Calculated properties

Within ωB97X-D3(BJ), the gas-phase ligand exchange MoHCp(CO)3 + Al(CH3)3 → MoH(CH3)(CO)3 + Al(CH3)2Cp is found to have an interatomic distance R(Mo-C) of the newly created bond in the first product of 2.10 Å, a Mayer bond index for the Mo-C bond formed in the first product of 0.95, a Hirshfeld charge q(Mo) in the first product of 0.44 e, a newly formed Al–C bond distance in product 2 of 2.26 Å, an Al-C Mayer BO (bond formed, product 2) of 1.88 and a Hirshfeld charge at the Al center of the second product of 0.50 e.
Within RPBE, a single N atom adsorbed on Ni(100) is found to have an adatom–Ni bond length (shortest) at the most stable site of 1.85 Å, an adatom height at the lowest-energy site, relative to the outermost atom of the clean surface of 0.47 Å, a Bader charge at the most stable site of -1.02 e and an absolute value of the Hirshfeld-projected spin moment on the adatom, most stable site of 0.03 Bohr magnetons.
layered hexagonal phase of ZnO with a calcium cation fraction of 16.7%, constrained to stay flat (σ = 0, single SQS configuration, Zn<sub>40</sub>Ca<sub>8</sub>O<sub>48</sub>) was studied in r2SCAN+rVV10, where its cell volume normalised by the number of cation sites equals 23.86 Å3 and its c/a lattice parameter ratio equals 1.295.
*CF<sub>3</sub>CHO → *CF<sub>3</sub>CO + *H on Ir(111) predosed with iodine to 2.9 atoms nm⁻² (lateral cell area: 1.03 nm²) was studied in rev-vdW-DF2 (remark: this method missed its lab check on clean surfaces' barriers; only an estimate, as no saddle converged; the clean surface's value is doubtful), where its transition-state energy relative to that on the clean surface, both referenced to the gas phase equals -0.13 eV.
Within HSE06 ΔSCF on r2SCAN+rVV10 geometries, a C atom (in C9H24N3Zr; bonded to 2 H, N and C; one of 3 alike) of the adsorbed product of the step O-H* + Zr(NEtMe)4 → O-Zr(NEtMe)3* + HNEtMe on hydroxylated α-Al<sub>2</sub>O<sub>3</sub>(0001) surface with 15.3 bridging OH groups per nm² (surface concentration Γ = 0.73 nm⁻²) (remark: not checked against measurements; the product may have lower forms) is found to have a C 1s core-level shift (CLS) vs. gas-phase TEMAZ C bonded to 2 H, N and C of -1.46 eV.
Within r2SCAN, Mg diffusing by the vacancy mechanism in orthorhombic dimolybdenum carbide [Pbcn] (substituting for Mo, with an Mo vacancy partner, cell setting a < c < b) (remark: not checked against measurements; activation energies built on it missed their lab check) is found to have an E<sub>m</sub> in the (010) plane of 2.79 eV, an upper bound on the migration barrier for three-dimensional diffusion of 2.95 eV and a highest transition-state energy among the impurity hops, referenced to the ground-state impurity–vacancy complex of 1.04 eV.
A Ga atom (bonded to 4 O; 3.68 Å from the defect) at interstitial H (charge -1; as a hydroxyl; nearest metals Ga at 2.2 Å, Ga at 2.4 Å, In at 2.7 Å, In at 3.0 Å and Ga at 3.2 Å) in indium gallium oxide (amorphous, 1 In per 5 Ga) was studied in r2SCAN (remark: such values missed their lab check; a learned potential made the glass; metals trap two of the electrons, and in HSE06 such forms are almost never as stable as charge +1; includes a lasting rearrangement of the glass), where its nuclear quadrupole coupling constant C_Q of ⁷¹Ga equals 15.9 MHz and its quadrupole asymmetry parameter η equals 0.81.
Within r2SCAN on HSE06 geometries, a Pt substitutional in cubic carbon [Fd-3m] (charge +1, spin 1/2, about C3v symmetry, nucleus: C with 4 C at 1.52 to 1.55 Å, 2.26 Å from the atom with the most spin, mean of 3 alike) is found to have a net unpaired spin inside the atomic Voronoi polyhedron of 0.032 electrons.
Within harmonic transition-state theory on r2SCAN+rVV10//rev-vdW-DF2, the reaction Ru(cymene)(chd)* + O* → Ru(chd)* + cyclo[C(CH(CH3)2)CH(O)CHC(CH3)CHCH]* on Ru(0001) precovered with 5.0 O per nm² (1.59 nm² cell, chd: 1,3-cyclohexadiene, cymene: p-cymene) (remark: the same calculation in rev-vdW-DF2 missed its lab check on clean surfaces' barriers; only an estimate, as no saddle converged; may be too fast, as any rise to the separated fragments isn't counted) is found to have a common logarithm of the rate constant of the forward reaction in s⁻¹ per site, at 200 °C and unit coverages of -4.8, a common logarithm of the rate constant of the forward reaction in s⁻¹ per site, at 300 °C and unit coverages of -1.8 and a common logarithm of the rate constant of the forward reaction in s⁻¹ per site, at 400 °C and unit coverages of 0.3.
a shorted capacitor of polar (Pca21) ZrO2 (001) between Ti-ended TiN(111) electrodes (8 cation planes thick, rock-salt TiN strained to fit the film, abrupt single-domain model, polarization counted from cubic fluorite, with 1 O removed for each outermost cation at its top interface, at the top electrode) was studied in LDA on r2SCAN+rVV10 geometries (remark: the same calculation in r2SCAN+rVV10 missed its lab check; a band edge is near the Fermi level in r2SCAN+rVV10, so carriers may spill into the film; electrons in the film probably pin an interface's barrier; includes any change in the interface's bonding), where its change in electron Schottky barrier height on polarization reversal (P away from minus toward the electrode) equals 0.73 eV.
Within r2SCAN+rVV10, one N2 molecule in amorphous CaMgSi2O6 (at one cell's bottleneck, in a ring of 2 Mg, 4 Si and 6 O atoms, centred 1.74 Å from the nearest atom of the undisturbed glass, closest contact N to Mg 2.38 Å, at the transition state) (remark: a learned potential made the glass; bonds of the glass change) is found to have a molecular Bader charge of -0.13 e, a length of the intramolecular bond (r<sub>intra</sub>) of 1.115 Å, a largest single-atom displacement of the glass network of 0.96 Å and an E<sub>strain</sub> (glass) of 0.76 eV.
A C atom (bonded to H and 2 O) of intact adsorbed HCOOH on aminated monoclinic HfO<sub>2</sub>(001) slab with 3.8 NH<sub>2</sub> and 3.8 OH per nm², both in bridge sites (surface concentration Γ = 0.95 nm⁻²) was studied in r2SCAN on r2SCAN+rVV10 geometries (remark: the surface is metastable, as it has a lower form; at best metastable, as a reacted form is lower; less sure, as electrons probably drifted into a level that the hole pulls down), where its final-state Bader charge of C, including the core-hole charge equals 0.54 e and its increase in the adsorbate's Bader electron population with the core hole (an overestimate of the charge transfer) equals 0.48.
An O atom (bonded to 3 In and 1 Zn; 3.57 Å from the defect) (the higher in coupling of 2 such) at an O vacancy (charge +2; the missing O was bonded to 3 In; nearest metals In at 2.0 Å, In at 2.5 Å, In at 3.4 Å, In at 3.5 Å and In at 3.7 Å) in amorphous In-Zn oxide (In:Zn = 2:1) was studied in LAK on r2SCAN geometries (remark: such values missed their lab check; a learned potential made the glass), where its ¹⁷O quadrupolar coupling constant C_Q equals 3.36 MHz.
the gas-phase abstraction Ti(N(CH3)2)2Cl2 + SiCl3 → Ti(N(CH3)2)2Cl + SiCl4 was studied in ωB97X-D3(BJ), where its length of the reacting Ti–Cl bond in the first reactant equals 2.23 Å, its MBO(Ti–Cl) for the reacting bond in the first reactant equals 1.03 and its Hirshfeld charge of Ti in the first reactant equals 0.45 e.
Within r2SCAN, germanium (space group Fd-3m) with a substitutional vanadium concentration of 1.4×10²¹ atoms/cm³ (3.12 at.%) (periodic dopants in the neutral charge state, undoped r2SCAN lattice vectors, spin-orbit effects omitted, bottom of the conduction band taken at L) (remark: not checked against measurements) is found to have a V contribution to the conduction band minimum of 2.4 % and a minority-minus-majority spin splitting of the conduction band minimum (CBM) of 0.021 eV.
A Sc atom occupying an Al lattice site next to a N self-interstitial in 2H-aluminum nitride (charge -3, atom: N with 5 Al at 1.91 to 2.03 Å, 1 Sc at 2.12 Å and 3 N at 2.28 to 2.33 Å, part of the defect) was studied in r2SCAN ΔSCF (remark: such values missed their lab check), where its N 1s core-level shift relative to the perfect crystal equals -3.90 eV, its N 1s BE shift due to initial-state effects, relative to the perfect lattice equals -3.68 eV and its screening contribution to the N 1s binding-energy shift with respect to the pristine crystal equals -0.22 eV.